Calculated properties

Formula & Space group & Case & Theory & Remark & Result \\
\hline
SrRuOsO6 & P312 & - & r²SCAN & doubtful: the run may have ended in a false, metastable or unconverged electronic or spin state & highest spin moment of any atom 0.000 Bohr magnetons \\
Mg6Pd5Sn & Immm & - & r²SCAN & - & atomic volume 16.7 A^3/atom \\
CaMgPd2Ga2 & P-3m1 & Au substituting for Pd, 1 in 12 & r2SCAN+SOC & - & N(E) within ~0.4 eV of EF 0.396 states/eV per atom \\
La5Si3O & P6_3/mcm, No. 193 & F dopant on an O site, 1/4 substitution & r2SCAN+rVV10 & - & N(E) within ~0.4 eV of EF 0.583 states/eV per atom \\